AuLaSb2 (space group P4/nmm, no. 129); LAK; elastic stiffness c11: 104 GPa; elastic stiffness c12: 39.2 GPa; elastic stiffness c13: 43.3 GPa; elastic stiffness c33: 79.1 GPa
Ga2Rh4NiCo (space group P4/mmm, no. 123); r²SCAN with spin–orbit coupling; Rh orbital moment for magnetization along the c axis: 0.026 μB; rhodium orbital moment m_orb for S ∥ a: 0.023 μB
trigonal Te (space group P3121), interstitial Te; HSE06; E(2+/0) - E_VBM: 0.11 eV; E_CBM - E(2+/0): 0.49 eV
Ba4Te3 (space group R-3m, no. 166); r²SCAN+rVV10; DOS at EF with SOC: 0.26 per eV per atom
AgCu2PS4 (space group I-42m); GW (G₀W₀@r²SCAN); computed energy band gap: 2.45 eV
Ti3WP6O24 (space group R3, no. 146), T = 300 K; r²SCAN; ω at 50% κph accumulation: 83 cm⁻¹; ω at 90% κph accumulation: 316 cm⁻¹
Bi3Pt2Ba3 (space group Cmcm, no. 63); r²SCAN+rVV10; electric field gradient (EFG) Vzz at platinum nuclei: 9.48 ×10²¹ V/m²; EFG asymmetry (Pt): 0.42
AlMg14CuO16 (space group Pmmm, no. 47); r²SCAN with spin–orbit coupling (remark: The undoped crystal's own electrons and holes change the coefficient by 10 μV/K or more up to 10¹⁸ per cm³ at 900 K, and the second set's often at heavier doping and lower temperature too. Those values hang on the gap, and on giving electrons and holes the same relaxation time. r2SCAN usually makes a gap too narrow. HSE06 gives these bands a gap of 2.64 eV); undoped electrical conductivity over relaxation time along the a axis at 600 K: 8.1e-05 ×10¹⁸ per Ω m s; undoped electrical conductivity over relaxation time along the b axis at 600 K: 6.2e-05 ×10¹⁸ per Ω m s; undoped electrical conductivity over relaxation time along the c axis at 600 K: 5.8e-05 ×10¹⁸ per Ω m s
SnHgAg2Se2S2 (space group Fmm2, no. 42), holes; HSE06 with spin–orbit coupling; largest ratio of power factor to scattering time at room temperature with a thermopower of at least 100 μV/K in magnitude: 6.3 ×10¹⁰ W/(m K² s)
NbTa5C6 (space group C2/m, no. 12); r²SCAN; energy of the lowest plasmon mode: 18.27 eV
TaBa3NaO6 (space group R-3c, no. 167), Ba(Na) defect; HSE06; E_CBM - E(0/1-): 0.32 eV
HgMgS2 (space group Pmc21, no. 26); r²SCAN; rms atomic displacement of magnesium per Cartesian direction at 0 K: 0.061 angstrom; rms atomic displacement of mercury per Cartesian direction at 0 K: 0.046 angstrom; rms atomic displacement of sulfur per Cartesian direction at 0 K: 0.054 angstrom
Mn3CoMgO8 (space group Cm, no. 8); HSE06; magnitude of the largest Mn magnetic moment within atomic spheres: 2.65 μB; magnitude of the largest Co magnetic moment within atomic spheres: 2.60 μB
In2Ba2O5 (space group Ima2, no. 46), Cr(In) defect, 4b (0.25 0.56 0.03), allowed μi giving the lowest defect E_form; r²SCAN with HSE06 band edges (remark: further charges may be stable); defect formation energy E^f for a mid-gap Fermi level: -0.61 eV
Cu2O3 (space group Fdd2), interstitial Cu; r²SCAN with HSE06 band edges (remark: further charges may be stable); E(3+/2+) - E_VBM: 0.59 eV
GaAuAgMg2 (space group P21/m, no. 11); r²SCAN; electric field gradient (EFG) Vzz at gold nuclei: 11.4 ×10²¹ V/m²; EFG asymmetry (Au): 0.11; unsigned quadrupole coupling constant (QCC) of Au: 151 MHz; highest zero-field quadrupole resonance frequency of the Au nuclei: 75.5 MHz